* orthorhombic Mo3RuSi8 (space group Cmmm): PBE (remark: doubtful: it includes the strain energy of another functional's geometry) ΔHf -0.13 eV atom⁻¹
* tetragonal Cu3MnO3 (space group P4_2/mnm): PBE+U ΔHf -0.93 eV atom⁻¹
* Pb2Si3C3Sn2 (space group R3m): PET-OMat-S (machine-learned potential) (remark: doubtful: it includes the strain energy of another functional's geometry) ΔHf 0.39 eV atom⁻¹
* Ca2TiTaO6 (space group P4/mmm): PBEsol ΔHf -3.08 eV atom⁻¹
* CdZnSnGeO6 (space group R3): PBE (remark: doubtful: it includes the strain energy of another functional's geometry) ΔHf -1.34 eV atom⁻¹
* orthorhombic As2GeS2Te2 (space group Imm2): PBEsol ΔHf 0.01 eV atom⁻¹
* rhombohedral PbSSeSn (space group R3m): PBEsol ΔHf -0.50 eV atom⁻¹
* trigonal Pt3SSe7Ta (space group P3m1): rev-vdW-DF2 ΔHf -0.49 eV atom⁻¹
* hexagonal AgAuLa (space group P-6m2): PET-OMat-S (machine-learned potential) ΔHf -0.60 eV atom⁻¹
* tetragonal OSSn (space group P4/nmm): PBE+D3(BJ) ΔHf -0.77 eV atom⁻¹
* orthorhombic SSe2Sn5Te2 (space group Imm2): revPBE ΔHf -0.38 eV atom⁻¹
* Al4HfZrC5 (space group R3m): PBE (remark: doubtful: it includes the strain energy of another functional's geometry) ΔHf -0.44 eV atom⁻¹
* rhombohedral CdO6SnZn4 (space group R3): WC ΔHf -1.45 eV atom⁻¹
* orthorhombic NbScSi2 (space group Amm2): rSCAN (remark: doubtful: it includes the strain energy of another functional's geometry) ΔHf -0.39 eV atom⁻¹
* elpasolite Cs2I6LaLi: PBE ΔHf -1.61 eV atom⁻¹
* PbSi7C4Ge4 (space group P3m1): PET-OMat-S (machine-learned potential) (remark: doubtful: it includes the strain energy of another functional's geometry) ΔHf 0.21 eV atom⁻¹
* orthorhombic TiW (space group Cmmm): MACE-MPA-0 (machine-learned potential) ΔHf -0.02 eV atom⁻¹
* monoclinic AlGaO6Sc2 (space group Cm): SevenNet-0 (machine-learned potential) ΔHf -2.94 eV atom⁻¹
* rhombohedral AuC2KN2 (space group R-3): LAK (remark: doubtful: it includes the strain energy of another functional's geometry) ΔHf -0.29 eV atom⁻¹
* HfZrN2 (space group P4/mmm): LDA (remark: doubtful: it includes the strain energy of another functional's geometry) ΔHf -2.17 eV atom⁻¹
* monoclinic C5Ge3PbSi7 (space group Pm): PBEsol ΔHf 0.25 eV atom⁻¹
* MgH2 (space group Pa-3): LDA (remark: doubtful: it includes the strain energy of another functional's geometry) ΔHf -0.29 eV atom⁻¹ [experimental value: MgH2 (P42/mnm): formation enthalpy -75.3 kJ/mol (298.15 K)]
* GaAl7P8 (space group R3m): PBEsol ΔHf -0.55 eV atom⁻¹
* trigonal Co8Nb2TiW (space group P3m1): SevenNet-0 (machine-learned potential) ΔHf -0.20 eV atom⁻¹
* trigonal LiRbS2 (space group P3m1): PBEsol ΔHf -0.76 eV atom⁻¹
* GeSiCSn (space group Pmm2): PBEsol ΔHf 0.41 eV atom⁻¹
* orthorhombic Fe3Pd (space group Cmmm): PBEsol ΔHf 0.12 eV atom⁻¹
* orthorhombic BiSe4Ta (space group Cmmm): r²SCAN+rVV10 (remark: doubtful: it includes the strain energy of another functional's geometry) ΔHf -0.43 eV atom⁻¹
* Ge3Sn3N8 (space group R-3m): PET-OMat-S (machine-learned potential) ΔHf 0.16 eV atom⁻¹
* CaTiO3 (space group Imma): PBE ΔHf -3.16 eV atom⁻¹ [experimental value: CaTiO3 (Pnma): formation enthalpy -3.447 eV/atom]
* tetragonal Ba3S6Y2 (space group I4/mmm): PET-OMAD-S (machine-learned potential) ΔHf -2.07 eV atom⁻¹
* tetragonal InN2Sc (space group P4/mmm): PET-MAD-S 1.6 (machine-learned potential) ΔHf -1.05 eV atom⁻¹